PBEsol run on InAl2P2As in No. 44, at the lattice parameters of GaAl2P2As finished: conduction-band effective mass = 0.32 mₑ
WC run on MgZn2Te3 in No. 156 finished: conduction-band effective mass = 0.10 mₑ